atomic nitrogen adsorbed as a layer on Si-terminated NbSi2(10-12), 1.53 nm² cell / rev-vdW-DF2 (remark: the surface itself rearranges) / work function at a coverage of 11.7 per nm²: 4.92 eV / q_Bader per adsorbate (average, 11.7 nm⁻²): -1.98 e
copper (space group #225), free-standing (100) nanofilm (thickness 1.79 nm), 10 atomic layers / RPBE on rescaled r2SCAN geometries (remark: this method missed its lab check on elements' work functions) / workfunction ϕ: 4.31 eV
tungsten carbide (space group #187), free-standing (11-20) nanofilm (thickness 0.44 nm), 3 atomic layers / RPBE on rescaled r2SCAN geometries (remark: this method missed its lab check on elements' work functions) / workfunction ϕ: 4.43 eV
osmium (space group #194), freestanding nanowire (growth direction [10-10], diameter 1.65 nm), 72 atoms per repeat / PBEsol on rescaled r2SCAN geometries (remark: this method missed its lab check on elements' work functions) / workfunction ϕ: 4.99 eV
pseudomorphic Pd on bare ZrN(100), 3 monolayers / r2SCAN+rVV10 / vacuum level relative to the Fermi level: 4.47 eV / minimum first-layer–substrate N distance: 2.09 Å / net Bader charge per atom of the first layer: -0.25 e / magnitude of the Hirshfeld spin moment per top-layer atom: 0.26 Bohr magnetons / εd − EF (top layer): -1.81 eV
an adlayer of CH3 on Si-terminated CoSi2(111), 1.12 nm² cell / rev-vdW-DF2 (remark: the surface itself rearranges; lies above a mixture of thinner and denser layers in rev-vdW-DF2; the thin slab's top layer has slid) / work function at a coverage of 5.4 per nm²: 4.23 eV / q_Bader per adsorbate (average, 5.4 nm⁻²): -0.65 e
ethylbenzene/Mo(321) adlayer system, 1.67 nm² cell, PhEt: ethylbenzene / rev-vdW-DF2 (remark: a forced packing, past saturation) / work function at a coverage of 3.0 per nm²: 3.06 eV / q_Bader per adsorbate (average, 3.0 nm⁻²): -0.90 e
an adlayer of atomic W on Si-terminated tetragonal WSi2(112), 1.24 nm² cell / rev-vdW-DF2 (remark: the surface itself rearranges; at best metastable in rev-vdW-DF2; lies above a mixture of thinner and denser layers in rev-vdW-DF2; may be far too high, as forms that rebuild the surface were set aside) / work function at a coverage of 8.0 per nm²: 4.74 eV / q_Bader per adsorbate (average, 8.0 nm⁻²): 0.12 e / work function at a coverage of 12.9 per nm²: 4.57 eV / q_Bader per adsorbate (average, 12.9 nm⁻²): 0.05 e / work function at a coverage of 14.5 per nm²: 4.59 eV / q_Bader per adsorbate (average, 14.5 nm⁻²): 0.04 e
cobalt monosilicide (space group #198), freestanding nanowire (growth direction [100], diameter 1.08 nm), 38 atoms per repeat, as Co19Si19 / RPBE on rescaled r2SCAN geometries (remark: this method missed its lab check on elements' work functions) / workfunction ϕ: 4.54 eV
an adlayer of acac on Ru(0001), 1.59 nm² cell, acac: acetylacetonate / rev-vdW-DF2 / work function at a coverage of 2.5 per nm²: 3.63 eV / q_Bader per adsorbate (average, 2.5 nm⁻²): -0.83 e / work function at a coverage of 3.1 per nm²: 3.23 eV / q_Bader per adsorbate (average, 3.1 nm⁻²): -0.82 e / work function at a coverage of 3.8 per nm²: 2.99 eV / q_Bader per adsorbate (average, 3.8 nm⁻²): -0.75 e
pseudomorphic Pd on Mo(100), 1 monolayer / r2SCAN+rVV10 (remark: the slab's magnetism may be an artefact) / vacuum level relative to the Fermi level: 4.89 eV / minimum first-layer–substrate Mo distance: 2.72 Å / net Bader charge per atom of the first layer: -0.49 e / magnitude of the Hirshfeld spin moment per top-layer atom: 0.01 Bohr magnetons / εd − EF (top layer): -2.47 eV
H/IrAl(110) adlayer system with atomic H on the mixed Al/Ir termination, 1.02 nm² cell / rev-vdW-DF2 / work function at a coverage of 1.0 per nm²: 5.19 eV / q_Bader per adsorbate (average, 1.0 nm⁻²): -0.11 e / work function at a coverage of 3.9 per nm²: 5.05 eV / q_Bader per adsorbate (average, 3.9 nm⁻²): -0.12 e / work function at a coverage of 5.9 per nm²: 5.11 eV / q_Bader per adsorbate (average, 5.9 nm⁻²): -0.14 e
tungsten (space group #229), freestanding nanowire (growth direction [100], diameter 1.27 nm), 25 atoms per repeat / PBEsol on rescaled r2SCAN geometries (remark: this method missed its lab check on elements' work functions) / workfunction ϕ: 4.29 eV
O* adlayer on Si-terminated ZrSi2(021) (cell axes c < a < b), 0.92 nm² cell / rev-vdW-DF2 (remark: the surface itself rearranges; may be far too high, as forms that rebuild the surface were set aside) / work function at a coverage of 15.3 per nm²: 5.46 eV / q_Bader per adsorbate (average, 15.3 nm⁻²): -1.51 e / work function at a coverage of 17.5 per nm²: 5.33 eV / q_Bader per adsorbate (average, 17.5 nm⁻²): -1.52 e
initially bare Al(111), after adsorbing 4.8 Cl per nm², 0.83 nm² cell / RPBE//r2SCAN+rVV10 (remark: a rebuilt layer, which a real surface needn't reach; r2SCAN+rVV10 missed its lab check on level shifts) / vacuum level relative to the Fermi level: 5.05 eV / work function change upon surface modification: 1.03 eV
Cl/NiSi(111) adlayer system with atomic Cl on the mixed Ni/Si termination, 1.16 nm² cell / rev-vdW-DF2 (remark: the surface itself rearranges) / work function at a coverage of 11.2 per nm²: 5.68 eV / q_Bader per adsorbate (average, 11.2 nm⁻²): -0.66 e
adsorbed F atoms on γ-TiAl(110) with Al termination, 1.37 nm² cell / rev-vdW-DF2 (remark: lies above a mixture of thinner and denser layers in rev-vdW-DF2) / work function at a coverage of 4.4 per nm²: 4.32 eV / q_Bader per adsorbate (average, 4.4 nm⁻²): -0.94 e
overlayer of NO on the TiSi2(131) slab terminated by both Si and Ti atoms (Strukturbericht C54, bulk axes a < b < c), 1.11 nm² cell / rev-vdW-DF2 (remark: lies above a mixture of thinner and denser layers in rev-vdW-DF2) / work function at a coverage of 4.5 per nm²: 5.89 eV / q_Bader per adsorbate (average, 4.5 nm⁻²): -1.80 e
an adlayer of PF3 on Ir(111), 1.03 nm² cell / rev-vdW-DF2 / work function at a coverage of 3.9 per nm²: 5.49 eV / q_Bader per adsorbate (average, 3.9 nm⁻²): 0.15 e / work function at a coverage of 4.8 per nm²: 5.53 eV / q_Bader per adsorbate (average, 4.8 nm⁻²): 0.13 e / work function at a coverage of 5.8 per nm²: 5.53 eV / q_Bader per adsorbate (average, 5.8 nm⁻²): 0.12 e
Ti adatom on a free-standing 1H-NbS2 monolayer with a V_S2 column vacancy (top and bottom S of the same column missing), where it lands, in a periodic sheet of 46 atoms / rev-vdW-DF2 / work function of the atom-bearing side: 5.51 eV
NiAl (space group Pm-3m), free-standing 1.29 nm thick (100) film, 9 atomic layers, both faces Al-terminated, with 6.1 Cl atoms/nm² adsorbed in an ordered layer on the top face / PBEsol on rescaled r2SCAN geometries (remark: this method missed its lab check on elements' work functions) / (Φ_top + Φ_bottom)/2: 4.23 eV
single V atom on freestanding pristine monolayer 1H-TaS2, where it lands, in a periodic sheet of 48 atoms / rev-vdW-DF2 / work function of the atom-bearing side: 5.47 eV
CHC* on Ni-terminated δ-Ni2Si(100) (b < a < c), 1.05 nm² cell / rev-vdW-DF2 (remark: the surface itself rearranges; at best metastable in rev-vdW-DF2) / work function at a coverage of 11.5 per nm²: 3.44 eV / q_Bader per adsorbate (average, 11.5 nm⁻²): -1.09 e
pseudomorphic Cu on bare cubic TaN(100), 3 monolayers / r2SCAN+rVV10 (remark: includes a change of the substrate itself; a soft, vacancy-free slab, unlike the real crystal; the slab's layers can slide, which moves energies by 0.2 eV) / vacuum level relative to the Fermi level: 4.46 eV / minimum first-layer–substrate N distance: 2.05 Å / net Bader charge per atom of the first layer: -0.07 e / magnitude of the Hirshfeld spin moment per top-layer atom: 0.00 Bohr magnetons / εd − EF (top layer): -2.16 eV
O-covered Rh(100) at a coverage of 20.9 O atoms/nm², starting from the clean surface, 1.15 nm² cell / RPBE//r2SCAN+rVV10 (remark: a rebuilt layer, which a real surface needn't reach; its electronic state is in doubt; r2SCAN+rVV10 missed its lab check on level shifts; r2SCAN+rVV10's magnetism here may be an artefact; this coverage is unstable against its neighbours, or a lower structure was missed) / vacuum level relative to the Fermi level: 6.34 eV / work function change upon surface modification: 1.42 eV
clean RuAl(110) surface after uptake of 4.0 S atoms/nm², 1.00 nm² cell / rev-vdW-DF2//r2SCAN+rVV10 (remark: r2SCAN+rVV10 missed its lab check on level shifts; r2SCAN+rVV10's magnetism here may be an artefact) / vacuum level relative to the Fermi level: 5.24 eV / work function change upon surface modification: 0.31 eV
titanium trialuminide (space group #139), free-standing (001) nanofilm (thickness 0.64 nm), D022 structure, 3 atomic layers, both faces Al-terminated / RPBE on rescaled r2SCAN geometries (remark: this method missed its lab check on elements' work functions) / workfunction ϕ: 4.20 eV
rhodium aluminide (space group #221), free-standing (110) nanofilm (thickness 0.63 nm), 3 atomic layers, with 8 Cl atoms/nm² adsorbed in an ordered layer on the top face / r²SCAN (remark: this method missed its lab check on elements' work functions) / (Φ_top + Φ_bottom)/2: 4.99 eV
Ir adatom on a free-standing 1H-NbS2 monolayer with a V_S2 column vacancy (top and bottom S of the same column missing), where it lands, in a periodic sheet of 46 atoms / rev-vdW-DF2 / work function of the atom-bearing side: 6.00 eV
atomic platinum on the Si-terminated (011) face of PtSi (axes b < a < c), 1.58 nm² cell / rev-vdW-DF2 (remark: lies above a mixture of thinner and denser layers in rev-vdW-DF2) / work function at a coverage of 2.5 per nm²: 5.10 eV / q_Bader per adsorbate (average, 2.5 nm⁻²): -0.69 e
adlayer of ScCp on Al/Sc-terminated Al3Sc(111), 1.16 nm² cell / rev-vdW-DF2 / work function at a coverage of 3.4 per nm²: 3.42 eV / q_Bader per adsorbate (average, 3.4 nm⁻²): 0.61 e / work function at a coverage of 4.3 per nm²: 3.10 eV / q_Bader per adsorbate (average, 4.3 nm⁻²): 0.42 e / work function at a coverage of 5.2 per nm²: 3.31 eV / q_Bader per adsorbate (average, 5.2 nm⁻²): 0.52 e
Ta (space group Im-3m), free-standing 0.83 nm diameter [110] nanowire, 14 atoms per repeat / r²SCAN (remark: this method missed its lab check on elements' work functions; magnetic here, unlike the bulk, perhaps spuriously) / workfunction ϕ: 3.50 eV